Computed values

We ran HSE on a C–Cu defect pair (C_Si–Cu_i) in quartz (silica) (space group #154) (charge +2, spin 1/2, about C1 symmetry, nucleus: O with 2 Si at 1.63 to 1.65 Å, 2.41 Å from the atom with the most spin) and found that its principal component of A(¹⁷O) with the smallest absolute value is -9.94 MHz, its intermediate-magnitude principal value of the ¹⁷O hyperfine tensor is -9.97 MHz, its ¹⁷O principal hyperfine coupling constant (largest in magnitude) is -24.8 MHz and its core spin-polarisation contribution to A_iso(¹⁷O) is 3.51 MHz.
We ran HSE on a Sn–H defect pair (Sn_Hf–H_i) in monoclinic hafnium oxide (space group #14) (charge 0, spin 1/2, about C1 symmetry, nucleus: O with 3 Hf at 2.11 to 2.25 Å and 1 Sn at 2.18 Å, 2.18 Å from the atom with the most spin) (remark: this charge is never the stable one) and found that its principal component of A(¹⁷O) with the smallest absolute value is -44.4 MHz, its intermediate-magnitude principal value of the ¹⁷O hyperfine tensor is -44.6 MHz, its ¹⁷O principal hyperfine coupling constant (largest in magnitude) is -62.8 MHz and its core spin-polarisation contribution to A_iso(¹⁷O) is 4.08 MHz.